{"compound": "bare W(110)", "system": "reaction C4H9S* → C4H8 + SH* at a full inhibitor layer of butanethiol (bound by BuSH → C4H9S* + ½ H2; 6.1 per nm²), 1.48 nm² cell", "method": "transition-state theory on optB88-vdW//r2SCAN+rVV10", "remark": "r2SCAN+rVV10 missed its lab check on layers' densities and losses; with estimated vibrations", "log10 k_fwd (k_fwd in s⁻¹) at 250 °C": -3.3}
{"compound": "a-HfO2 (6.7 OH/nm²)", "system": "reaction C8H11O2Si* + H* → C6H6 + C2H6O2Si* at a full inhibitor layer of trimethoxy(phenyl)silane (bound by SiPh(OMe)3 + H* → SiC8H11O2* + CH4O; 2.5 per nm²), 1.19 nm² cell", "method": "transition-state theory on optB88-vdW//r2SCAN+rVV10", "remark": "r2SCAN+rVV10 missed its lab check on layers' densities and losses; one patch of a glass that a learned potential made; other bonds change too; with estimated vibrations", "log10 k_fwd (k_fwd in s⁻¹) at 250 °C": -4.0}